| compound | symmetry | case | method | remark | result |
|---|---|---|---|---|---|
| reactant complex of the gas-phase reaction HfCpCl3 + Si(NH2)4 → Hf(NH2)Cl3 + Si(NH2)3(cyclo[CHCHCHCHCH]) | - | singlet; second reactant: a molecular model of an amino group; surface modeled: silicon nitride | ωB97X-D3(BJ) | - | r(Si–C) for the bond made in the reaction 3.57 angstrom; MBO of the Si–C bond that forms in the reaction 0.00 |
| MoOCl4 + SiH2Cl2 → MoH(O)Cl3 + SiHCl3 (gas-phase ligand exchange) | - | - | PBE0-D3(BJ)//ωB97X-D3(BJ) | not checked against measurements | ΔH_rxn at 298 K -40.9 kJ mol⁻¹ |
| La atom inserted into amorphous Ta4N5 | - | starting positions at the largest voids, after relaxation, mean over sites | DFT-r2SCAN | a learned potential made the glass | q_Bader(La) at the lowest-barrier saddle point 1.74 e; Bader volume of La at the transition state of the easiest hop 18.9 Å3; magnetic moment on La at the transition state for the lowest-energy-barrier hop 0.0 Bohr magnetons; minimum La–neighbour separation at the saddle point of the most facile hop 2.37 angstrom |
| HfN | Fm-3m | interstitial F, most stable site, F next to 4 Hf and 4 N, F taken from HF with release of H2 | RPBE on rescaled r²SCAN geometries | not checked against measurements | heat of solution without zero-point correction 3.40 eV; energy of solution corrected for zero-point vibrations using r2SCAN frequencies 3.39 eV |